DFT results

| Crystal | Symmetry | System | Functional | Density of states within about 0.2 eV of the Fermi level [states/eV per atom] | Spin polarisation near the Fermi level [%] | Largest spin moment on one atom [μB] |
|---|---|---|---|---|---|---|
| YMnGe | P4/nmm | (101) surface, 10.3 Å film | DFT-PBEsol | 0.816 | -19.41 | 2.236 |